Computed values

## amorphous HfO2 with 6.7 OH per nm², then modified (OH replaced by F: 6.7 per nm²), recoil ejection of HfF from the surface, kick along the outward normal to the group HfF as a whole with ligands that it shared with its neighbours, which has 4 Hf-O, 2 Hf-F and 1 F-Hf bonds to the surface and whose Hf lies 3.49 Å below the highest atom, 1.19 nm² cell at 0 K
HSE06 on r2SCAN geometries results
remark: not checked against measurements; a learned potential made the glass
energy required to fully detach neutral HfF without re-optimisation of either fragment: 21.65 eV

## (110)-oriented aluminum with 6.7 × 10¹⁴ oxygen atoms/cm² added to its bare surface, recoil ejection of Al from the surface, outward normal recoil of Al (7 Al-Al, 4 Al-O surface bonds, depth 1.75 Å below the top atom), cell area 0.90 nm², 0 K
PBEsol on r2SCAN geometries results
remark: the same calculation in r2SCAN missed its lab check on differences between elements' cohesive energies
E_removal (neutral Al to infinite separation, unrelaxed): 8.85 eV

## Si(111), with one H on each top Si atom, then modified (added HCl: 5.2 per nm²), recoil ejection of H from the surface, kick along the outward normal to the H atom, which has 1 H-Si bond to the surface and lies 2.27 Å below the highest atom, 1.15 nm² cell at 0 K
r²SCAN results
remark: this method missed its lab check on differences between elements' cohesive energies
E_removal (neutral H to infinite separation, unrelaxed): 3.70 eV

## initially bare Ge(100), with buckled dimers (p(2×2)), then modified (added F: 12.5 per nm²), recoil ejection of GeF from the surface, kick along the outward normal to the group GeF as a whole, which has 2 Ge-Ge and 2 Ge-F bonds to the surface and whose Ge lies 1.73 Å below the highest atom, 1.28 nm² cell at 0 K
PBEsol on r2SCAN geometries results
remark: the same calculation in r2SCAN missed its lab check on differences between elements' cohesive energies
energy required to fully detach neutral GeF without re-optimisation of either fragment: 5.05 eV

## Si0.5Ge0.5(100) (2×1), H-capped on every dimer atom, with 1.6 nm⁻² of the H exchanged for F, recoil ejection of SiF from the surface, outward-normal kick to the whole SiF group, 1 Si-Si and 2 Si-Ge bonds to the surface, Si 1.55 Å below the highest atom, 1.22 nm² cell, 0 K
HSE06 on r2SCAN geometries results
remark: not checked against measurements
energy required to fully detach neutral SiF without re-optimisation of either fragment: 6.10 eV

## reconstructed amorphous SiO2 with OH, plus 0.7 HF per nm², recoil ejection of SiF(OH) from the surface, center-of-mass impulse on SiF(OH) along the outward normal, with its Si atom 2.58 Å below the highest atom and 2 Si-O bonds to the substrate, cell area 1.45 nm², T = 0 K
PBEsol on r2SCAN geometries results
remark: not checked against measurements; a learned potential made the glass
energy required to fully detach neutral SiF(OH) without re-optimisation of either fragment: 10.84 eV

## clean amorphous InGaZnO4 after replacing O with 2 F at 7.7 nm⁻², recoil ejection of InF from the surface, kick along the outward normal to the group InF as a whole with ligands that it shared with its neighbours, which has 2 In-O, 3 In-F and 1 F-Zn bonds to the surface and whose In lies 1.78 Å below the highest atom, 1.16 nm² cell at 0 K
RPBE on r2SCAN geometries results
remark: not checked against measurements; a learned potential made the glass
energy required to fully detach neutral InF without re-optimisation of either fragment: 7.02 eV